Formula	Symmetry	Case	Method	Remark	Result
GaO$_{6}$Pr$_{3}$	Cmc2$_{1}$	(221) surface	r2SCAN+rVV10	may be polar	E$_{surf}$ 1.29 J m⁻²
Cu2CdGeTeSe3	Cm	-	r2SCAN+rVV10	-	G 24 GPa; modulus of elasticity in tension 63 GPa
MoNiTi$_{3}$	Cmcm	(010) surface	r2SCAN	on (010), with the saddle 0.71 eV below the gas	H$_{2}$O dissociation barrier starting from the gas-phase molecule at the r2SCAN level 0.00 eV
Ag2ZnSnSe2S2	C2	-	r2SCAN+rVV10	-	ρ 5.35 g/cm^3; formation energy with respect to competing phases 42 meV per atom; cohesive energy 3.29 eV atom⁻¹
GaNiO$_{3}$	P$\bar{1}$	-	derived from the filling of voids (a learned potential's choice of filling)	-	theoretical specific capacity for lithium insertion 74 mAh/g
Cs$_{24}$LuO$_{48}$Pr$_{7}$Sb$_{16}$	P$\bar{3}$m1	-	r2SCAN	-	V/N 23.2 Å3/atom
Al$_{9}$Tb$_{2}$Zr	P4/mmm	(001) surface	r2SCAN	-	E$_{surf}$ 1.32 J m⁻²
Ho$_{2}$Th	R$\bar{3}$m	-	r2SCAN+rVV10	-	G 36 GPa; modulus of elasticity in tension 87 GPa
Hg$_{7}$Te$_{16}$Tl$_{16}$W	Cm	-	r2SCAN+rVV10	-	V/N 33.3 Å3/atom
(NO2)8TaSb7F48	Immm	-	optB86b-vdW	-	V/N 13.8 Å3/atom
Ca$_{5}$Sb$_{2}$Te$_{2}$	Cmce	-	r2SCANh	-	enthalpy of formation -1.55 eV atom⁻¹
Cu$_{2}$Pt$_{5}$Y$_{3}$	P4/mbm	-	r2SCAN	-	ρ 12.70 g/cm^3; formation energy with respect to competing phases 24 meV per atom; cohesive energy 5.83 eV atom⁻¹; Fermi-level density of states 0.38 per eV per atom
ZnMnSi2O6	P21/c	-	r2SCANh	-	enthalpy of formation -2.59 eV atom⁻¹
CuS$_{8}$Zr$_{4}$	F$\bar{4}$3m	-	r2SCAN	-	incompressibility 66 GPa
Ga$_{3}$Th$_{2}$Zn	Fmmm	-	PBEsol	-	ρ 9.50 g/cm^3; formation energy with respect to competing phases -7 meV per atom; Fermi-level density of states 0.47 per eV per atom
LiRbTe	P4/nmm	-	HSE06	-	computed bandgap energy 3.08 eV